{"compound": "tetragonal WOBr4", "space_group": "I4", "method": "r2SCAN+rVV10", "shear modulus [GPa]": 11.4, "Young's modulus [GPa]": 28.2, "Poisson ratio": 0.24, "density [g/cm³]": 5.50, "hydrostatic bulk modulus [GPa]": 16.1, "universal anisotropy index": 2.3}
{"compound": "tetragonal Ca-Nb-Ir compound CaNbIr", "space_group": "P4/nmm", "method": "r2SCAN", "shear modulus [GPa]": 35.1, "Young's modulus [GPa]": 93.0, "Poisson ratio": 0.32, "density [g/cm³]": 7.69, "hydrostatic bulk modulus [GPa]": 82.8, "universal anisotropy index": 0.48}